DFT results

We ran RPBE on rescaled r2SCAN geometries on the interstitial-substitutional O-P pair (P on the Mo site) in Mo (Im-3m) (108-atom host supercell, defects separated by 1.81 Å, no host atom adjacent to both, 5 molybdenum atoms next to the oxygen) (remark: not checked against measurements; the interaction reaches far, so further shells and periodic images may matter) and found that its binding energy Eb (positive values indicate an attractive interaction) is 0.746 eV.